Relaxed structures from a DFT study of these cases:
- a regular Si-Si bond with added 2 H near the interface of SiO2 on Si0.75Ge0.25(001) strained to Si
- a regular Si-Si bond near the interface of SiO2 on Si0.75Ge0.25(001) strained to Si

They can include metastable forms and reference structures, such as a clean host or a free molecule. Learned potentials proposed many of the starting structures, and made any amorphous part.

A periodic cell (Ge20H8O69Si113, charge +2), relaxed in r2SCAN:
210
Lattice="10.8886 0 0 0 10.8886 0 0.5327 0.1803 30.2467" pbc="T T T"
O 2.82 8.196 0.143
O 8.345 2.708 0.244
Si 4.396 4.122 0.649
Si 1.657 7.109 0.576
Si 3.938 9.323 0.602
Si 1.276 1.27 0.7
Si 7.45 7.367 0.719
Si 9.132 9.096 0.707
Si 7.255 1.579 0.75
Si 9.466 3.776 0.814
Si 2.802 5.421 1.839
Si 8.327 5.52 1.931
Si 0.087 8.206 1.94
Si 5.584 8.194 1.905
Si 2.83 0.034 1.95
Si 5.685 2.769 2.049
Si 8.291 10.84 2.067
Si 0.065 2.612 2.168
Si 4.207 6.772 3.223
Si 4.222 1.389 3.297
Si 1.507 4.069 3.302
Si 9.704 6.794 3.339
Si 1.472 9.544 3.307
Si 7.016 4.146 3.364
Si 6.854 9.534 3.371
Si 9.621 1.264 3.478
Si 2.868 8.157 4.619
Si 2.878 2.741 4.678
Si 8.316 2.739 4.743
Ge 0.135 5.398 4.732
Ge 5.531 5.434 4.699
Si 8.292 8.165 4.673
Ge 0.121 10.802 4.805
Ge 5.508 10.888 4.754
Ge 1.522 1.369 6.104
Ge 6.938 1.382 6.127
Si 9.667 4.032 6.138
Si 4.201 4.056 6.104
Ge 1.54 6.811 6.088
Ge 6.946 6.808 6.102
Si 9.612 9.447 6.142
Si 4.155 9.475 6.098
Si 5.549 2.728 7.494
Si 11.013 2.689 7.511
Si 2.873 5.414 7.487
Si 8.293 5.389 7.473
Si 10.998 8.121 7.484
Si 5.535 8.157 7.481
Si 2.836 10.84 7.483
Si 8.292 10.851 7.494
Si 4.191 1.341 8.801
Si 1.526 4.027 8.827
Si 9.646 6.748 8.819
Si 1.471 9.477 8.834
Si 6.929 9.48 8.831
Si 9.645 1.318 8.863
Si 6.952 4.033 8.851
Si 4.203 6.787 8.861
Si 2.879 2.684 10.198
Si 8.294 2.674 10.233
Ge 10.994 5.348 10.182
Ge 5.582 5.399 10.233
Si 2.825 8.147 10.211
Si 8.299 8.113 10.169
Ge 5.517 10.851 10.183
Ge 10.986 10.806 10.256
Ge 1.542 1.317 11.617
Ge 6.91 1.297 11.628
Si 4.222 4.011 11.6
Si 9.672 3.992 11.608
Ge 1.461 6.752 11.601
Ge 6.992 6.778 11.648
Si 9.596 9.408 11.611
Si 4.157 9.514 11.584
Si 2.86 5.36 12.926
Si 5.547 8.205 12.902
Si 11.026 2.648 12.972
Si 5.516 2.663 13.027
Si 8.376 5.351 13.007
Si 10.902 8.038 13.002
Si 8.221 10.723 12.974
Si 2.846 10.818 13.053
Si 9.628 1.206 14.198
Si 4.195 6.843 14.187
Si 7.049 3.93 14.305
Si 1.516 4.034 14.303
Si 1.428 9.365 14.28
Si 4.2 1.309 14.448
Si 6.828 9.449 14.419
Si 9.629 6.688 14.506
Ge 5.854 5.66 15.374
Si 10.865 10.644 15.545
Si 2.856 8.114 15.645
Si 8.429 2.573 15.656
Si 2.983 2.873 15.729
Ge 11.154 5.366 15.826
Si 8.025 7.925 15.806
Ge 5.6 10.917 15.885
H 4.099 3.882 16.004
O 0.98 0.726 16.405
Si 10.111 3.568 16.946
Si 3.984 9.603 17.036
Si 9.315 9.582 17.022
Si 7.344 1.137 17.148
Si 1.911 6.565 17.108
O 2.369 2.609 17.248
Si 0.859 1.975 17.434
Si 4.737 5.197 17.359
O 3.213 5.67 17.636
O 8.348 10.79 17.596
H 2.993 10.502 17.687
H 5.647 6.411 18.045
Ge 7.041 7.401 18.019
H 9.615 3.941 18.281
O 5.251 4.009 18.299
O 9.975 8.829 18.316
O 1.207 7.21 18.423
O 6.978 2.035 18.465
O 0.462 1.321 18.847
Si 5.275 8.81 18.776
Si 6.483 3.399 19.181
Si 10.741 7.671 19.176
O 7.67 4.515 19.3
O 9.76 6.366 19.296
Si 8.208 6.018 19.639
O 5.758 10.152 19.553
O 4.636 7.773 19.864
Si 11 1.371 20.427
O 5.898 3.078 20.624
O 11.143 8.285 20.602
O 9.398 1.31 20.744
O 0.715 2.763 20.939
Si 5.63 10.572 21.126
O 0.757 10.907 21.061
O 3.312 3.163 21.209
O 8.005 6.334 21.203
O 4.576 0.883 21.276
Si 4.612 7.793 21.498
O 7.08 0.189 21.576
Si 4.714 2.47 21.553
Si 10.97 9.539 21.623
O 1.647 5.123 21.693
Si 1.842 3.501 21.825
O 9.373 9.805 21.792
Si 8.648 0.368 21.851
O 3.104 7.42 21.912
O 5.089 9.279 21.945
O 5.618 6.695 22.102
Si 7.081 6.169 22.538
Si 2.386 6.181 22.672
O 7.053 4.612 22.971
O 0.763 9.195 23.029
O 5.187 2.709 23.072
O 8.807 1.018 23.311
O 1.629 2.919 23.308
O 3.545 5.328 23.413
O 7.63 7.077 23.746
O 1.375 6.759 23.777
Si 6.242 3.58 23.935
H 2.081 3.3 24.069
Si 0.658 8.131 24.242
O 10.012 7.785 24.518
O 7.216 2.57 24.72
Si 8.116 1.222 24.756
O 5.407 4.463 25
Si 3.956 5.166 24.962
Si 8.592 7.278 25.037
O 7.215 10.8 25.122
O 2.789 4.203 25.554
O 4.017 6.618 25.643
O 1.34 8.732 25.554
O 9.32 1.438 25.804
O 8.73 5.846 25.789
O 8.007 8.418 26.029
O 5.47 8.845 25.959
H 2.842 10.693 26.106
Si 6.901 9.594 26.173
O 0.744 2.722 26.379
Si 4.549 7.723 26.701
Si 2.163 9.533 26.692
Si 2.017 3.597 26.842
Si 10.156 2.266 26.902
O 9.35 3.635 27.246
Si 8.947 5.207 27.262
O 3.267 8.499 27.314
O 3.068 2.649 27.616
O 6.918 10.264 27.648
O 5.211 4.22 27.69
O 1.598 4.846 27.765
O 5.396 6.9 27.823
O 1.128 10.041 27.828
O 5.343 1.507 27.978
O 10.135 6.062 27.987
O 7.564 5.359 28.074
O 10.364 1.248 28.153
Si 4.523 2.865 28.274
Si 5.989 5.488 28.36
Si 6.129 0.291 28.713
Si 0.57 5.56 28.779
Si 11.008 10.804 28.825
O 9.892 9.755 29.38
O 1.378 6.762 29.496
H 7.699 7.318 29.532
O 5.087 10.233 29.52
O 7.199 0.98 29.7
O 10.96 4.457 29.846
H 2.315 2.35 29.91
O 4.385 3.138 29.869
O 5.756 5.389 29.971
O 0.884 0.331 30.189

A periodic cell (Ge20H8O69Si113, charge +2), relaxed in r2SCAN:
210
Lattice="10.8886 0 0 0 10.8886 0 0.5327 0.1803 30.2467" pbc="T T T"
O 2.824 8.221 0.148
O 8.33 2.737 0.246
Si 4.388 4.111 0.621
Si 1.671 7.125 0.584
Si 3.948 9.341 0.609
Si 1.275 1.273 0.665
Si 7.259 1.585 0.744
Si 7.445 7.386 0.74
Si 9.141 9.097 0.723
Si 9.445 3.796 0.846
Si 2.814 5.431 1.833
Si 2.832 0.064 1.941
Si 5.582 8.22 1.926
Si 5.672 2.772 2.036
Si 8.309 5.542 1.957
Si 0.094 8.217 1.952
Si 8.301 10.861 2.067
Si 0.062 2.611 2.156
Si 4.199 6.797 3.232
Si 4.208 1.418 3.303
Si 1.495 4.091 3.29
Si 1.468 9.581 3.307
Si 6.982 4.169 3.367
Si 9.694 6.825 3.352
Si 6.852 9.575 3.376
Si 9.614 1.294 3.487
Si 2.863 8.198 4.621
Si 2.869 2.783 4.681
Si 8.304 2.778 4.745
Ge 0.131 5.429 4.732
Ge 5.525 5.473 4.718
Si 8.293 8.215 4.68
Ge 5.503 0.042 4.761
Ge 0.123 10.842 4.814
Ge 1.506 1.427 6.116
Ge 6.921 1.437 6.136
Si 4.178 4.106 6.117
Si 9.647 4.087 6.142
Ge 1.523 6.861 6.088
Ge 6.936 6.871 6.104
Si 4.145 9.525 6.102
Si 9.602 9.507 6.154
Si 5.536 2.789 7.508
Si 10.999 2.758 7.522
Si 2.854 5.474 7.498
Si 8.289 5.465 7.481
Si 5.534 8.224 7.488
Si 10.995 8.182 7.492
Si 2.833 10.901 7.492
Si 8.283 10.919 7.506
Si 4.168 1.415 8.822
Si 9.631 6.834 8.834
Si 1.462 9.548 8.842
Si 6.905 9.571 8.848
Si 9.618 1.408 8.873
Si 1.492 4.11 8.852
Si 6.924 4.127 8.851
Si 4.191 6.859 8.855
Si 2.862 2.772 10.217
Si 8.27 2.793 10.235
Ge 10.981 5.453 10.226
Si 2.84 8.225 10.217
Si 8.281 8.207 10.179
Ge 5.512 10.947 10.22
Ge 10.978 10.9 10.246
Ge 5.55 5.481 10.251
Ge 1.516 1.409 11.625
Ge 6.855 1.471 11.647
Si 4.185 4.106 11.639
Si 9.618 4.114 11.636
Ge 1.489 6.851 11.62
Ge 6.953 6.882 11.646
Si 9.579 9.526 11.6
Si 4.156 9.588 11.614
Si 8.206 10.894 12.925
Si 10.99 2.759 12.961
Si 2.856 5.453 13.008
Si 8.307 5.488 13.039
Si 10.945 8.185 12.964
Si 5.544 8.28 12.969
Si 5.491 2.824 13.113
Si 2.844 10.913 13.054
Si 9.581 1.355 14.2
Si 1.454 4.107 14.337
Si 4.174 6.94 14.282
Si 1.408 9.516 14.308
Si 6.954 4.165 14.427
Si 9.655 6.858 14.405
Si 6.844 9.638 14.377
Si 4.171 1.39 14.482
Si 10.948 10.932 15.564
Si 8.37 2.727 15.652
Ge 5.738 5.804 15.71
Si 2.784 8.214 15.675
Si 8.41 8.418 15.653
Si 2.669 2.682 15.787
Ge 11.043 5.476 15.783
Ge 5.586 0.124 15.918
H 3.932 3.698 16.12
O 1.091 1.239 16.18
Si 9.981 3.752 17.01
Ge 6.824 7.453 17.049
Si 3.945 9.68 17.047
Si 1.757 6.641 17.079
Si 9.482 9.924 17.111
Si 7.316 1.303 17.157
Si 4.28 4.805 17.199
O 2.285 2.806 17.426
Si 0.756 2.191 17.522
O 8.382 0.143 17.643
O 2.949 5.614 17.596
H 2.992 10.583 17.762
H 9.44 4.163 18.314
O 6.899 2.246 18.424
O 5.001 4.075 18.421
O 1.06 7.269 18.398
O 9.999 9.063 18.4
Si 5.344 8.629 18.552
O 0.351 1.214 18.733
Si 6.353 3.569 19.191
Si 10.633 7.779 19.185
O 7.445 4.779 19.251
O 9.563 6.548 19.264
O 6 9.891 19.364
H 7.245 7.252 19.633
O 4.789 7.556 19.647
Si 8.13 6.117 19.915
Si 11.003 1.301 20.355
O 11.11 8.257 20.645
O 9.423 1.283 20.738
O 5.903 3.144 20.66
O 0.787 2.698 20.76
O 4.715 0.774 20.949
Si 5.745 10.422 20.894
O 0.788 10.863 21.003
O 3.337 2.96 21.254
Si 4.744 7.631 21.289
Si 4.779 2.309 21.486
O 8.28 5.945 21.51
O 7.135 10.969 21.453
O 1.737 5.025 21.572
Si 11.003 9.527 21.65
Si 1.859 3.404 21.748
O 3.231 7.277 21.713
O 5.147 9.15 21.706
Si 8.659 0.353 21.845
O 5.781 6.578 21.929
O 9.424 9.817 21.879
Si 2.461 6.112 22.532
Si 7.114 5.989 22.649
O 5.258 2.381 23.024
O 0.815 9.197 23.052
O 1.49 2.876 23.221
O 6.904 4.477 23.151
O 8.71 1.069 23.277
O 3.59 5.282 23.347
O 1.431 6.734 23.597
O 7.533 6.966 23.858
H 1.819 3.311 24.017
Si 6.12 3.348 24.003
Si 0.664 8.034 24.173
O 10.006 7.656 24.378
Si 8.112 1.158 24.776
O 7.126 2.435 24.863
Si 3.876 5.084 24.92
O 5.147 4.109 25.033
Si 8.621 7.192 25.042
O 7.306 10.674 25.116
O 2.568 4.313 25.495
O 4.13 6.521 25.593
O 1.286 8.53 25.562
O 9.354 1.407 25.773
O 8.802 5.763 25.791
O 5.543 8.764 25.955
H 2.769 10.546 25.976
O 8.101 8.339 26.067
Si 6.973 9.505 26.194
O 0.749 2.685 26.413
Si 2.136 9.4 26.636
Si 4.598 7.645 26.665
Si 2.011 3.592 26.834
Si 10.161 2.214 26.91
O 3.288 8.406 27.239
O 9.356 3.575 27.289
Si 9.002 5.161 27.278
O 3.171 2.669 27.466
O 5.347 4.183 27.682
O 6.953 10.217 27.652
O 5.426 6.858 27.823
O 1.137 9.95 27.791
O 1.658 4.765 27.875
O 5.378 1.475 27.967
O 10.211 6.022 27.955
O 10.369 1.169 28.135
O 7.641 5.387 28.109
Si 4.583 2.856 28.222
Si 6.059 5.471 28.373
Si 6.164 0.264 28.706
Si 0.611 5.548 28.812
Si 11.041 10.736 28.802
O 9.922 9.711 29.388
O 1.405 6.776 29.496
O 5.115 10.221 29.521
H 7.692 7.349 29.551
O 7.231 0.966 29.691
O 4.369 3.153 29.81
H 2.292 2.368 29.873
O 10.952 4.501 29.904
O 5.79 5.374 29.978
O 0.947 0.291 30.14

A periodic cell (Ge20H8O69Si113, charge +2), relaxed in r2SCAN:
210
Lattice="10.8886 0 0 0 10.8886 0 0.5327 0.1803 30.2467" pbc="T T T"
O 8.338 2.725 0.242
O 2.827 8.21 0.152
Si 4.41 4.131 0.629
Si 1.668 7.116 0.589
Si 3.947 9.331 0.622
Si 1.294 1.286 0.701
Si 7.461 7.39 0.749
Si 9.149 9.116 0.738
Si 7.26 1.583 0.752
Si 9.458 3.791 0.823
Si 2.821 5.43 1.84
Si 5.591 8.215 1.933
Si 2.84 0.053 1.963
Si 5.692 2.786 2.045
Si 8.333 5.537 1.954
Si 0.105 8.219 1.957
Si 8.299 10.864 2.086
Si 0.059 2.619 2.166
Si 4.213 6.79 3.249
Si 4.225 1.418 3.314
Si 1.508 4.084 3.306
Si 1.48 9.569 3.333
Si 7.01 4.167 3.385
Si 9.709 6.82 3.363
Si 6.86 9.564 3.396
Si 9.622 1.292 3.507
Si 2.88 8.186 4.641
Si 2.881 2.772 4.696
Ge 0.145 5.423 4.746
Ge 5.542 5.461 4.732
Si 8.305 8.201 4.695
Ge 5.515 0.034 4.776
Si 8.32 2.772 4.767
Ge 0.133 10.836 4.829
Ge 1.525 1.411 6.143
Si 4.193 4.089 6.137
Ge 1.542 6.846 6.112
Ge 6.952 6.856 6.133
Si 4.162 9.513 6.129
Ge 6.937 1.423 6.158
Si 9.668 4.076 6.168
Si 9.618 9.492 6.173
Si 11.018 2.743 7.549
Si 5.547 2.768 7.527
Si 8.308 5.446 7.51
Si 2.872 5.455 7.521
Si 5.551 8.208 7.518
Si 11.01 8.166 7.511
Si 2.85 10.883 7.52
Si 8.299 10.899 7.527
Si 4.192 1.391 8.857
Si 9.635 1.384 8.902
Si 1.515 4.088 8.886
Si 6.94 4.097 8.875
Si 4.209 6.834 8.888
Si 9.656 6.814 8.868
Si 1.483 9.518 8.872
Si 6.929 9.551 8.883
Si 8.303 8.181 10.214
Si 2.887 2.75 10.252
Si 8.277 2.759 10.266
Ge 5.574 5.449 10.279
Ge 11.007 5.433 10.264
Si 2.855 8.193 10.254
Ge 5.537 10.926 10.258
Ge 10.994 10.865 10.27
Ge 1.534 1.376 11.649
Si 4.188 9.55 11.643
Si 9.601 9.497 11.641
Ge 6.885 1.439 11.711
Si 4.217 4.076 11.681
Si 9.62 4.095 11.656
Ge 1.518 6.812 11.686
Ge 6.976 6.846 11.683
Si 10.99 2.73 12.962
Si 10.948 8.146 13.018
Si 5.572 8.248 13.002
Si 8.225 10.843 12.986
Si 2.911 5.419 13.072
Si 8.325 5.452 13.09
Si 2.878 10.88 13.071
Si 5.515 2.807 13.178
Si 9.606 1.33 14.233
Si 1.485 4.033 14.34
Si 1.451 9.472 14.327
Si 4.271 6.882 14.367
Si 6.904 9.543 14.437
Si 4.209 1.333 14.524
Si 6.975 4.153 14.518
Si 9.647 6.833 14.482
Si 10.99 10.893 15.562
Si 8.375 2.67 15.713
Si 2.857 8.193 15.702
Si 2.554 2.481 15.782
Ge 11.059 5.392 15.786
Si 8.362 8.308 15.813
Ge 5.874 5.878 15.857
Ge 5.614 10.915 15.94
H 3.847 3.703 16.059
O 1.161 1.23 16.194
Si 1.717 6.656 17.038
Si 9.999 3.698 17.051
Si 4.397 4.662 17.1
Si 3.971 9.638 17.129
Si 9.539 9.856 17.111
Si 7.338 1.179 17.182
O 2.293 2.789 17.446
Ge 7.017 7.308 17.546
Si 0.767 2.168 17.572
O 3.013 5.545 17.737
O 8.443 10.952 17.674
H 2.998 10.57 17.771
O 5 3.913 18.373
H 9.566 4.101 18.395
O 10.124 9.015 18.391
O 6.865 2.047 18.481
O 1.135 7.163 18.461
H 2.821 5.333 18.67
Si 5.357 8.622 18.654
O 0.361 1.166 18.753
O 7.506 4.565 19.14
Si 6.36 3.42 19.159
O 9.605 6.484 19.207
Si 10.673 7.714 19.199
Si 8.022 6.1 19.43
O 5.951 9.913 19.477
O 4.771 7.558 19.765
Si 10.971 1.253 20.372
O 5.877 3.14 20.644
O 9.387 1.22 20.732
O 11.111 8.185 20.669
O 0.745 2.656 20.788
O 4.673 0.822 21.049
O 7.786 6.364 21.012
Si 5.676 10.451 20.994
O 0.765 10.813 20.997
O 3.299 3.021 21.213
Si 4.591 7.696 21.393
Si 4.739 2.375 21.508
O 1.65 5.022 21.549
O 7.087 10.941 21.569
O 3.059 7.309 21.718
Si 10.986 9.477 21.651
Si 1.815 3.401 21.754
O 4.986 9.218 21.794
Si 8.64 0.296 21.866
O 9.401 9.754 21.854
O 5.534 6.664 22.177
Si 7.033 6.129 22.45
Si 2.346 6.109 22.547
O 7.016 4.564 22.877
O 5.216 2.566 23.032
O 0.825 9.192 23.044
O 1.496 2.877 23.236
O 8.773 1.009 23.292
O 3.474 5.268 23.338
O 1.32 6.702 23.626
O 7.679 7.002 23.636
Si 6.227 3.533 23.868
H 1.921 3.257 24.015
Si 0.664 8.066 24.202
O 10.006 7.769 24.446
O 7.223 2.582 24.699
Si 8.108 1.225 24.752
O 5.356 4.42 24.898
Si 3.918 5.147 24.889
Si 8.587 7.245 24.962
O 7.202 10.81 25.126
O 2.751 4.21 25.52
O 4.021 6.608 25.55
O 1.352 8.572 25.547
O 9.331 1.443 25.777
O 8.742 5.834 25.751
O 7.981 8.395 25.929
O 5.456 8.839 25.927
H 2.788 10.602 26.032
Si 6.891 9.578 26.151
O 0.759 2.714 26.373
Si 4.547 7.69 26.646
Si 2.139 9.448 26.664
Si 2.034 3.591 26.837
Si 10.167 2.259 26.889
O 9.364 3.632 27.224
Si 8.975 5.21 27.233
O 3.268 8.445 27.29
O 3.112 2.646 27.573
O 5.282 4.179 27.648
O 6.925 10.219 27.64
O 5.404 6.856 27.747
O 1.628 4.823 27.789
O 1.093 9.982 27.778
O 10.179 6.059 27.935
O 5.367 1.474 27.966
O 10.374 1.227 28.125
O 7.601 5.382 28.056
Si 4.564 2.846 28.249
Si 6.019 5.47 28.325
Si 6.154 0.264 28.715
Si 0.588 5.561 28.778
Si 11.03 10.789 28.806
O 9.914 9.771 29.409
O 1.391 6.762 29.502
O 5.11 10.221 29.533
H 7.705 7.341 29.562
O 7.225 0.965 29.695
O 4.418 3.141 29.839
O 10.939 4.477 29.844
O 5.762 5.393 29.932
H 2.343 2.412 29.955
O 0.971 0.34 30.119

A periodic cell (Ge20H8O69Si113, charge +1, net moment 1 μB), relaxed in r2SCAN:
210
Lattice="10.8886 0 0 0 10.8886 0 0.5327 0.1803 30.2467" pbc="T T T"
O 2.836 8.235 0.118
O 8.35 2.746 0.242
Si 1.673 7.15 0.56
Si 3.96 9.358 0.579
Si 1.303 1.304 0.679
Si 7.277 1.601 0.749
Si 4.434 4.151 0.65
Si 7.483 7.404 0.734
Si 9.171 9.129 0.725
Si 9.463 3.815 0.824
Si 2.834 5.46 1.826
Si 2.861 0.074 1.938
Si 5.609 8.239 1.898
Si 8.348 5.558 1.956
Si 0.13 8.246 1.953
Si 5.721 2.804 2.055
Si 8.333 10.883 2.074
Si 0.088 2.645 2.15
Si 4.241 6.815 3.22
Si 4.254 1.427 3.291
Si 1.538 4.105 3.283
Si 9.745 6.833 3.342
Si 1.516 9.589 3.312
Si 7.043 4.183 3.382
Si 6.888 9.579 3.362
Si 9.66 1.311 3.485
Si 2.918 8.206 4.632
Si 2.919 2.79 4.672
Ge 0.186 5.441 4.73
Ge 5.578 5.492 4.718
Si 8.339 8.217 4.666
Ge 5.553 0.051 4.752
Si 8.361 2.787 4.763
Ge 0.174 10.855 4.816
Ge 1.577 1.426 6.11
Ge 6.979 1.427 6.134
Si 4.242 4.102 6.104
Si 9.724 4.089 6.145
Ge 1.587 6.854 6.09
Ge 7.006 6.875 6.106
Si 4.214 9.531 6.103
Si 9.656 9.497 6.139
Si 0.192 2.756 7.527
Si 5.599 2.784 7.507
Si 2.928 5.464 7.501
Si 8.371 5.465 7.488
Si 0.162 8.174 7.488
Si 5.61 8.229 7.495
Si 2.909 10.908 7.498
Si 8.344 10.901 7.505
Si 4.25 1.411 8.84
Si 9.7 1.382 8.847
Si 7.01 4.112 8.831
Si 4.281 6.843 8.842
Si 1.534 9.535 8.814
Si 1.589 4.088 8.861
Si 9.723 6.812 8.857
Si 6.981 9.56 8.87
Si 8.363 2.766 10.205
Ge 5.646 5.46 10.24
Si 2.916 8.214 10.182
Si 8.357 8.176 10.202
Ge 11.061 10.879 10.229
Ge 5.595 0.06 10.253
Si 2.954 2.764 10.261
Ge 0.211 5.431 10.253
Ge 1.592 1.366 11.626
Si 9.728 4.047 11.612
Ge 1.649 6.819 11.629
Si 9.688 9.494 11.588
Si 4.205 9.564 11.592
Ge 6.974 1.485 11.654
Si 4.312 4.104 11.663
Ge 7.039 6.83 11.667
Si 11.066 8.133 12.936
Si 5.568 8.238 12.929
Si 8.324 10.882 12.899
Si 11.094 2.715 12.989
Si 8.428 5.392 13.019
Si 3.049 5.482 13.07
Si 2.907 10.874 13.066
Si 5.633 2.845 13.153
Si 9.686 1.297 14.234
Si 6.943 9.57 14.238
Si 1.615 4.082 14.288
Si 9.78 6.782 14.335
Si 1.502 9.428 14.325
Si 4.25 1.388 14.422
Si 7.095 4.188 14.543
Si 4.402 6.914 14.46
Si 8.105 7.961 15.47
Si 10.827 10.625 15.572
Si 8.45 2.637 15.709
Si 3.088 2.957 15.738
Ge 0.289 5.401 15.741
Ge 6.383 6.229 15.77
Si 2.878 8.164 15.763
Ge 5.649 10.911 15.768
H 4.172 3.938 15.968
O 0.88 0.639 16.559
Si 10.17 3.616 16.939
Si 9.206 9.479 16.943
Si 7.32 1.099 17.083
Si 1.85 6.538 17.143
Si 4.029 9.728 17.051
O 2.404 2.571 17.202
Si 0.888 1.991 17.449
O 8.295 10.732 17.506
H 3.106 10.751 17.606
O 3.059 5.572 17.682
Ge 6.192 6.708 18.178
O 5.115 3.855 18.313
H 9.734 4.043 18.279
O 9.89 8.812 18.262
O 6.832 1.857 18.441
O 1.003 7.085 18.42
Si 4.356 5.289 18.655
Si 5.147 8.717 18.796
O 0.53 1.486 18.935
O 9.43 6.35 19.109
Si 10.51 7.571 19.103
Si 6.362 3.225 19.157
O 7.629 4.25 19.312
Si 7.939 5.844 19.553
O 5.935 9.877 19.65
O 4.184 7.983 19.919
H 3.845 5.22 20.035
Si 10.947 1.27 20.456
O 5.808 2.926 20.632
O 10.9 8.101 20.576
O 9.329 1.175 20.699
O 0.655 10.722 20.953
O 7.891 6.182 21.144
O 4.535 0.707 21.196
O 0.59 2.564 21.236
Si 5.635 10.418 21.158
O 3.208 2.943 21.274
Si 4.645 2.282 21.547
Si 4.429 7.782 21.516
Si 10.853 9.382 21.567
O 7.016 0.14 21.702
O 1.596 4.953 21.806
O 9.283 9.705 21.839
Si 8.604 0.287 21.862
O 5.49 6.633 21.931
Si 1.791 3.329 21.976
O 2.969 7.352 22.039
O 5.04 9.192 22.051
Si 6.926 6.083 22.442
Si 2.308 6.061 22.748
O 6.859 4.535 22.906
O 0.712 9.033 22.95
O 5.124 2.516 23.076
O 8.857 0.973 23.3
O 3.53 5.257 23.447
O 1.689 2.809 23.495
O 7.46 6.97 23.692
Si 6.158 3.458 23.89
O 1.286 6.617 23.865
H 2.152 3.263 24.206
Si 0.545 8.018 24.195
O 9.875 7.708 24.376
Si 8.143 1.2 24.725
O 7.222 2.525 24.659
Si 8.47 7.205 24.941
O 5.351 4.296 25.016
Si 3.969 5.115 24.984
O 7.245 10.779 25.116
O 1.15 8.658 25.538
O 2.763 4.24 25.624
O 4.126 6.584 25.614
O 8.674 5.801 25.738
O 9.332 1.455 25.79
H 2.752 10.581 25.939
O 7.923 8.348 25.961
O 5.419 8.903 25.998
Si 6.892 9.584 26.158
O 0.741 2.747 26.461
Si 2.064 9.467 26.599
Si 4.528 7.727 26.686
Si 10.136 2.278 26.914
Si 2.027 3.606 26.909
Si 8.936 5.218 27.224
O 3.172 8.432 27.223
O 9.31 3.638 27.253
O 3.107 2.651 27.638
O 6.96 10.262 27.637
O 5.232 4.258 27.699
O 5.367 6.942 27.849
O 1.103 10.059 27.764
O 1.649 4.849 27.858
O 10.165 6.065 27.899
O 5.409 1.54 27.964
O 7.576 5.432 28.067
O 10.324 1.25 28.162
Si 4.57 2.886 28.274
Si 6 5.537 28.364
Si 6.172 0.303 28.695
Si 0.565 5.604 28.774
Si 11.022 10.817 28.801
O 9.93 9.765 29.394
O 1.348 6.824 29.496
H 7.749 7.353 29.544
O 5.105 10.258 29.489
O 7.231 0.977 29.708
O 10.918 4.53 29.848
H 2.348 2.414 29.92
O 4.447 3.15 29.873
O 5.789 5.425 29.977
O 0.953 0.359 30.129
